DFT results

We ran r²SCAN on the V_{Ge}^0 defect (next to 4 Si) in ordered Sn0.5Ge0.25Si0.25 in P3m1 (pure-element reservoirs, 32-atom supercell) and found that its defect formation enthalpy ΔHf is 1.99 eV.
We ran PBE on the (111) L12 Fe3Pd surface (t_film = 6.5 Å) and found that its vacuum work function is 4.72 eV.
We ran r²SCAN on the (100) Pb3Cd2Te5 surface in C2/m (t_film = 6.4 Å) and found that its ionization energy is 4.80 eV.
We ran LDA on CaHfIrZn in F-43m and found that its density of electronic states g(E) within roughly 0.4 eV on either side of the Fermi level is 0.558 states/eV per atom.
When a two-dimensional crystal of TiVSe2Te2 in Pm (1 layer thick) is calculated with PBE+D3(BJ), the net spin moment is 0.23 μ_B/atom.
We ran PBEsol on TiSiO4 in Cmmm and found that its atomic volume is 9.2 A^3/atom.
When Sn2GeSeTe2 in P3m1 is calculated with PBE, the incompressibility is 31 GPa.
When the (11-20) Mg4InSb surface in R-3m (t_film = 7.1 Å) is calculated with PBEsol (remark: doubtful), the density of electronic states g(E) within roughly 0.2 eV on either side of the Fermi level is 0.510 states/eV per atom.
When TiV3Al2C2 in P3m1 is calculated with PBEsol, the unit-cell edge length a is 2.909 Å, the c-axis length is 13.22 Å, the crystal density is 4.777 g/cm^3, the average nearest-neighbor distance is 2.193 Å and the separation of the closest pair of atoms is 2.003 Å.
When a two-dimensional crystal of SnPtSe4 is calculated with LDA, the unit-cell edge length a is 3.732 Å, the cell length b is 6.452 Å, the average nearest-neighbor distance is 2.526 Å, the height difference Δz between the highest and lowest atoms is 2.989 Å and the Se–neighbour distance averaged over the 3 closest atoms is 2.589 Å.
When FeNbSe4 in Cm is calculated with PBE+D3(BJ), the unit-cell edge length a is 12.65 Å, the cell length b is 3.376 Å, the c-axis length is 5.571 Å, the crystal density is 6.555 g/cm^3, the average nearest-neighbor distance is 2.439 Å and the angle β between the conventional lattice vectors a and c is 98.44 deg.
We ran PBE on the V_{Si}^0 defect (next to 3 Hf, 9 Si and 2 Ti) in ordered Hf0.5Ti0.5Si2 in F222 (supercell of 36 atoms) and found that its density of electronic states g(E) within roughly 0.4 eV on either side of the Fermi level is 0.429 states/eV per atom.
We ran PET-OMat-S (machine-learned potential) on Sc3AlIn2N6 in C2/m and found that its incompressibility is 184 GPa.
When the (110) tetragonal SiS2 surface in I-42d (t_film = 11.7 Å) is calculated with r²SCAN, the theoretical direct band gap is 2.856 eV.
When the V_{W}^0 defect in NbWSSe3 in P3m1 (pure-element reservoirs, 24-atom supercell) is calculated with PBEsol (remark: doubtful: it includes the strain energy of another functional's geometry), the defect formation enthalpy ΔHf is 4.57 eV.
We ran GFN1-xTB (tight binding) on B6N3As2P in P31m and found that its incompressibility is 218 GPa.
When a (100) film of PdNi5 (about 8 Å thick ({110} on the underlying cubic axes), with Co for the outermost Ni) is calculated with r²SCAN, the density of electronic states g(E) within roughly 0.2 eV on either side of the Fermi level is 1.036 states/eV per atom, the spin polarization near the Fermi level is -66.91 % and the largest atomic spin magnetic moment is 2.118 μ_B.
We ran PET-OMat-S (machine-learned potential) on the (010) Y3Ru surface in Pnma (t_film = 13.6 Å) and found that its surface formation energy is 0.77 J/m2.
We ran LDA on the S_{B} defect in Ni2B in I4/mcm (S doping level: 25%) and found that its density of electronic states g(E) within roughly 0.4 eV on either side of the Fermi level is 0.454 states/eV per atom.
We ran r2SCAN+D3(BJ) on a two-dimensional crystal of AgNO2 in Imm2 (3-layer slab) and found that its ionization energy is 6.55 eV.
We ran PW91 on the V_{La}^0 defect in La2Al2I in P63/mmc (pure-element reservoirs, 30-atom supercell) (remark: doubtful: it includes the strain energy of another functional's geometry) and found that its defect formation enthalpy ΔHf is 2.46 eV.
We ran PET-MAD-S 1.6 (machine-learned potential) on the S_{W}^0 defect in WTaS4 in P-3m1 (pure-element reservoirs, 48-atom supercell) (remark: doubtful: it includes the strain energy of another functional's geometry) and found that its defect formation enthalpy ΔHf is 6.18 eV.
When the Sb_{W} defect in WC-type WN (Sb doping level: 5.56%) is calculated with r²SCAN, the density of electronic states g(E) within roughly 0.4 eV on either side of the Fermi level is 0.387 states/eV per atom.
We ran PBE on the (100) YSc4N5 surface in C2/m (t_film = 9.4 Å) and found that its CBM depth below vacuum is 3.12 eV.